Task: estimate the HSE06 ΔSCF on r2SCAN geometries result for a Zn atom (neighbours O at 1.91, 2.06 and 2.18 Å; H at 1.66 Å; nearest metal Zn at 2.74 Å; 1.61 Å from the defect) at an O vacancy holding one H (charge +1; as H on metal; the missing O was bonded to 2 Ga and 2 Zn; nearest metals Zn at 1.6 Å, Zn at 2.2 Å, Ga at 2.3 Å, Ga at 2.6 Å and Ga at 3.5 Å) in a-InGaZnO4 model prepared by cooling at 3 K/ps (remark: not checked against measurements; a learned potential made the glass; without the cell's charged background, about 0.2 eV higher per unit of positive charge).
Answer: Zn 2p chemical shift in binding energy, referenced to the average of all Zn sites in the defect-free film 0.62 eV